| Crystal | Space group | System | Functional | Remark | Result |
|---|---|---|---|---|---|
| amorphous In-Zn-O with In:Zn = 1:5 | - | Zn atom (neighbours O at 1.86, 1.87 and 1.92 Å; nearest metal Zn at 2.75 Å; 2.21 Å from the defect) at an O vacancy (charge +2; the missing O was bonded to 4 Zn; nearest metals Zn at 2.2 Å, Zn at 2.2 Å, Zn at 2.3 Å, Zn at 2.6 Å and In at 2.9 Å) | HSE06 on r2SCAN geometries | such values missed their lab check; a learned potential made the glass | ⁶⁷Zn NQCC (C_Q) 53.7 MHz; asymmetry parameter of the nuclear quadrupole interaction 0.43 |
| bare Cu(100) | - | ordered monolayer of the amine C6H7N (R-NH2 → RNH2*, R = phenyl) | r2SCAN+rVV10 on rev-vdW-DF2 geometries | not checked against measurements; a small difference, which magnifies errors; at one density or more, not every molecule is bonded to the surface | incremental reaction energy per added molecule (3.94 → 4.51 nm⁻², negative if exothermic) -1.0 eV; incremental reaction energy per added molecule (4.51 → 5.26 nm⁻², negative if exothermic) -0.1 eV |
| Al(CH3)3 adsorbed on Al-terminated RuAl(100) precovered with 1.9 dmbd per nm² | - | 1.61 nm² cell, dmbd: 2,3-dimethylbutadiene | RPBE//rev-vdW-DF2 | the same calculation in rev-vdW-DF2 missed its lab check on clean surfaces | E_ads (negative if bound) 0.04 eV |
| bare AlN(10-10) | - | ordered monolayer of the sulfonic acid C12H26O3S (R-SO3H → RSO3* + H*, R = dodecyl, H* on a surface anion), 3.24 molecules per nm², 1 per cell | rev-vdW-DF2 | not checked against measurements | average reaction energy per adsorbate (uncoated surface and gas as reference, negative = favourable) -5.84 eV; reaction energy per unit area relative to the uncoated surface and gas-phase molecules (negative = favorable) -18.9 eV/nm² |
| amorphous In-Ga-Zn oxide (In:Ga:Zn = 2:3:1) | - | O atom (bonded to 1 In, 1 Ga and 2 Zn; 2.90 Å from the defect) at an O vacancy (charge +2; the missing O was bonded to 2 Ga and 1 Zn; nearest metals Ga at 2.0 Å, Zn at 2.1 Å, Zn at 2.7 Å, Ga at 3.2 Å and Ga at 3.2 Å) | r2SCAN meta-GGA | such values missed their lab check; a learned potential made the glass; includes a lasting rearrangement of the glass | ¹⁷O QCC (C_Q) 3.50 MHz; asymmetry parameter of the nuclear quadrupole interaction 0.50 |
| InAl3P4 | P-43m | Ce on In's site, an ordered alloy | r2SCAN meta-GGA | - | Bader charge of the Ce atom in charge state +1 1.73 e; Bader charge of the Ce atom in charge state 0 1.65 e |
| H-terminated Ge(111) (one H per surface Ge atom) | - | etch step (*Ge)GeHCl2 → *GeCl + GeHCl(g) (GeHCl leaving), 1.25 nm² cell | transition-state theory on RPBE//r2SCAN+rVV10 | r2SCAN+rVV10 missed its lab check on barriers; a lower path may exist; the products lie above the transition state; the saddle may be that of another motion; this method's largest rise lies between other states | base-10 logarithm of the rate constant k (s⁻¹) for crossing the activation barrier at 25 °C -2.7; base-10 logarithm of the rate constant k (s⁻¹) for crossing the activation barrier at 250 °C 4.4; base-10 logarithm of the rate constant k (s⁻¹) for crossing the activation barrier at 600 °C 8.2 |
| an O vacancy near the interface of SiO2 on GaN(1-100) | - | 3.9 Å into the amorphous SiO2 from interface 1, at a site bonded to 2 Si | TASK | one site in one model; a metastable level in HSE06; the same calculation in HSE06 missed its lab check | E(+2/+1) − EV, with EV of GaN 1.07 eV; E(+1/0) − EV, with EV of GaN 0.03 eV |
| bare WC(0001), ending in W | - | ordered monolayer of the amine C8H19N (R-NH2 → RNH2*, R = octyl) | rev-vdW-DF2 | not checked against measurements; a small difference, which magnifies errors | incremental reaction energy per added molecule (3.90 → 4.55 nm⁻², negative if exothermic) -1.6 eV; incremental reaction energy per added molecule (4.55 → 5.47 nm⁻², negative if exothermic) -0.9 eV |
| zirconium disilicide | Cmcm | Fe solute, rich limits set by the pure elements or spontaneous vacancies, ignoring other compounds | optB86b-vdW on r2SCAN geometries | the same calculation in r2SCAN missed its lab check; may not be converged with the cell's size; this route is in doubt | activation energy for Zr-vacancy-mediated diffusion at equilibrium under Zr-rich conditions, referenced to the most stable site 10.52 eV; Q (V_Zr mechanism, equilibrium, Si-rich, from the most stable site) 6.50 eV |
| hafnium carbide | Fm-3m | lanthanum diffusing by the vacancy mechanism, on Hf's site, paired with a vacancy of Hf | optB86b-vdW on r2SCAN geometries | not checked against measurements; an upper bound; a lower path may be missing; activation energies built on it missed their lab check | Em (3D) 4.77 eV; highest saddle-point energy for solute jumps, relative to the most stable solute–vacancy pair 4.67 eV |
| the reaction SiClCH3* → SiCH3* + Cl* on Co/Si-terminated CoSi2(110) | - | - | optB88-vdW//rev-vdW-DF2 | not checked against measurements | ΔE_rxn (species adsorbed separately) -0.22 eV |
| gaseous Mo(CO)4(CNMe) | - | name: tetracarbonyl(methyl isocyanide)molybdenum | G0W0@ωB97X-D3(BJ)//ωB97X-D3(BJ) | not checked against measurements | electron binding energy of occupied level 7, numbered downward from the highest with degenerate levels taken together 14.3 eV; electron binding energy of occupied level 8, numbered downward from the highest with degenerate levels taken together 14.5 eV; electron binding energy of occupied level 9, numbered downward from the highest with degenerate levels taken together 14.8 eV; electron binding energy of occupied level 10, numbered downward from the highest with degenerate levels taken together 15.3 eV; electron binding energy of occupied level 11, numbered downward from the highest with degenerate levels taken together 16.9 eV; electron binding energy of occupied level 12, numbered downward from the highest with degenerate levels taken together 17.5 eV |
| intermediate formed when PtF6 undergoes gas-phase ligand exchange with BCl3 to yield PtClF5 and BCl2F | - | triplet, whose only reacting bonds are the old Pt-F and the new B-F | ωB97X-D3(BJ) | - | B-F bond distance (bond that forms during the reaction) 1.52 Å; bond order (Mayer) of the B–F bond formed on going from reactants to products 0.74 |
| amorphous In-Ga-O with In:Ga = 1:2 | - | O atom (bonded to 3 Ga; 3.06 Å from the defect) at an O vacancy with one H 2.3 Å away (charge -1; as H on metal; the missing O was bonded to 1 In and 3 Ga; the metals nearest to the vacant site are Ga at 1.6 Å, Ga at 1.7 Å, Ga at 2.3 Å, In at 2.7 Å and Ga at 3.3 Å) | r2SCAN meta-GGA | such values missed their lab check; a learned potential made the glass; metals trap two of the electrons, and in HSE06 such forms are almost never as stable as charge +1 | ¹⁷O QCC (C_Q) 5.53 MHz; asymmetry parameter of the nuclear quadrupole interaction 0.28 |
| W at the Cu(111)/TaN(0001) coincidence interface with Ta-terminated WC-type TaN | - | one solute atom per 0.66 nm², matched at 4:3 surface cells, rotated by 30°, TaN strained by -0.6% and -0.6% | r2SCAN meta-GGA | this method missed its lab check; an idealized interface, with no sites tried inside the TaN; the host has moments that may be an artifact; the conductor would break within itself first | solute-induced change in the work of separation per solute atom in the Rice-Wang model, solute on the TaN side after fracture (negative = embrittling) 0.76 eV; change in work of separation per unit area, solute on the TaN fracture surface 0.18 J m-2 |
| zirconium diboride | P6/mmm | In solute, rich limits set by the pure elements or spontaneous vacancies, ignoring other compounds | RPBE on r2SCAN geometries | the same calculation in r2SCAN missed its lab check; may not be converged with the cell's size; this route is in doubt | activation energy for Zr-vacancy-mediated diffusion at equilibrium under Zr-rich conditions, referenced to the most stable site 10.32 eV; Q (V_Zr mechanism, equilibrium, B-rich, from the most stable site) 6.95 eV |
| ditungsten carbide | P-31m | platinum-for-tungsten substitution (Pt_W) | PBEsol on r2SCAN geometries | not checked against measurements | Pt impurity formation energy, referenced to bulk Pt and bulk W 1.46 eV |
| low quartz (silica) | - | aluminum–hafnium defect pair (Al_Si–Hf_Si), charge 0, spin 1/2, about C1 symmetry | PBEsol on HSE06 geometries | HSE06, which gave the structure, may spread the hole too far | total spin population on the Al atoms -0.01 electrons; total spin population on the Hf atoms 0.00 electrons; total spin population on the O atoms 1.01 electrons; total spin population on the Si atoms 0.00 electrons |
| wurtzite-type AlN with zinc substituted on 16.7% and titanium on 16.7% of the cation sites | - | (0001) film at -2% biaxial strain, one quasi-random Al32Zn8Ti8N48 cell, uniform polarization reversal through the layered hexagonal structure | r2SCAN+rVV10 | - | transition-state volume per cation 19.32 Å^3; c/a ratio in the transition-state geometry 1.497; calculated band gap Eg (at the transition state) 0.84 eV |
| gaseous MoCl5(AsH3) | - | name: (arsine)pentachloromolybdenum | binary-encounter-Bethe (BEB) theory on G0W0 levels//ωB97X-D3(BJ) | not checked against measurements | total cross section for ionization by electron impact at 70 eV 28.0 Å²; total cross section for ionization by electron impact at 100 eV 26.6 Å²; total cross section for ionization by electron impact at 200 eV 20.3 Å²; total cross section for ionization by electron impact at 500 eV 11.6 Å²; total cross section for ionization by electron impact at 1000 eV 6.92 Å² |
| 3C-silicon carbide | - | platinum-for-silicon substitution (Pt_Si), charge +1, 1 unpaired electron | r2SCAN meta-GGA | rough, as its electronic state depends on the k-points | d_Pt–C (3 nearest C) 2.03 Å; separation between platinum and its 4th closest neighboring carbon atom 2.05 Å |
| Al-doped rutile TiO2 with 2 Al replacing Ti and 1 O vacancy per 8 formula units | - | lowest arrangement found, (001) film clamped to the lattice of RuO2, space group Cm, the ideal rutile cell's axes a ≤ b | DFT (PBEsol) | not checked against measurements; the film keeps a shear from its dopants' order | lattice parameter a 4.467 Å; b 4.467 Å; unit-cell edge length c 2.986 Å |
| F⁻-mediated scission of the B–N bond in B(NH2)2–NHB(NH2)2 in water (boron nitride cluster model) | - | 3 further explicit waters, etchant at 1 mol/L, associative path | PBE0-D3(BJ)/SMD//B3LYP-D4 | this method missed its lab check | Gibbs energy change ΔG for forming the prereaction complex from the separated reactants at 25 °C 29.9 kJ/mol; G(TS1) − G(separated reactants) for B–F formation at 25 °C 100.5 kJ/mol; free-energy difference at 25 °C (first intermediate, an adduct, minus separated reactants) 78.3 kJ/mol; ΔG of TS2 vs. separated reactants (H transfer, 25 °C) 95.6 kJ/mol; relative Gibbs energy of the adduct INT2 (25 °C, separated reactants as zero) 97.9 kJ/mol; free energy of the third transition state (B-N bond breaking) with respect to the isolated reactants at 25 °C 118.4 kJ/mol |